MnO3Cl (Cmc2_1) was studied in HSE06+D3, where its magnetic moment equals 0.00 μB/atom. Co2GeSe (Pmn21) was studied in r2SCAN+rVV10, where its magnetic moment equals 0.00 μB/atom.